First-principles data

Task: estimate the HISS result for a Ge dangling bond (backed by two Si and one Ge) near the interface of SiO2 on relaxed Si0.25Ge0.75(001) (0.9 Å into the Si0.25Ge0.75 from interface 1, total charge 0, reaction: Ge• + HF → Ge-F + H) (remark: one path at one site in one model; the released atom ends up bonded, not free; an end point may not be fully relaxed; the products have a lower arrangement; not checked against measurements).
Answer: E_FS − E(DB⁰) − E(HF, gas) 0.34 eV